formula	space group	method	volume per atom [Å³/atom]
PdCo₂Fe	C2/m	PBEsol	12.0